{"compound": "orthorhombic Sc2FeRuIn2", "space_group": "Amm2, No. 38", "system": "+1.2% uniaxial strain parallel to [100]", "method": "DFT (LDA)", "atomic volume [Å3/atom]": 17}
{"compound": "orthorhombic La2Ir2Cu", "space_group": "Immm, No. 71", "method": "DFT-PBEsol", "softest optical mode frequency at q = 0 (negative if unstable) [1/cm]": 70.44, "λ_e-ph": 0.602, "electron mean free path (EMFP) at room temperature [nm]": 4.092}